Simulation summary

r2SCAN run on amorphous InGaZnO4 cooled from the melt at 3 K/ps, Zn atom (bonded to 4 O; 2.92 Å from the defect) at an O vacancy (charge 0; the missing O was bonded to 1 In, 1 Ga and 2 Zn; nearest metals Zn at 1.7 Å, Ga at 1.8 Å, Zn at 2.3 Å, In at 2.4 Å and Zn at 2.9 Å) (remark: not checked against measurements; a learned potential made the glass; with the core hole its sign may differ) finished: initial-state zinc 1s core-electron binding energy minus its mean value in the film without defects = 0.39 eV, change in the atom's initial-state Zn 1s binding energy on introducing the defect = 0.17 eV
r2SCAN run on amorphous In-Zn-O with In:Zn = 1:3, Zn atom (bonded to 4 O; 3.81 Å from the defect) at an O vacancy holding two H (charge 0; as two H on metals; the missing O was bonded to 2 In and 2 Zn; nearest metals Zn at 1.9 Å, Zn at 2.3 Å, In at 2.4 Å, In at 2.6 Å and Zn at 2.7 Å) (remark: not checked against measurements; a learned potential made the glass; includes a lasting rearrangement of the glass; with the core hole its sign may differ) finished: initial-state zinc 1s core-electron binding energy minus its mean value in the film without defects = 0.31 eV, change in the atom's initial-state Zn 1s binding energy on introducing the defect = 0.08 eV